Computed values

crystal	symmetry	case	functional	electron affinity [eV]
Hg2Zn2Se2TeS	R3m	(11-20) surface, 6.4 Å film	DFT-LDA	4.54
GeSi (100) surface	Pnma, No. 62	H-terminated 13.1 Å slab	DFT (PBE)	3.87
C2SiSn (11-20) surface	R3m, No. 160	8.4-Å-thick slab	DFT (PBE)	4.66
BrNaO3 (001) surface	P213, No. 198	10.0-Å-thick slab	DFT (PBEsol)	2.47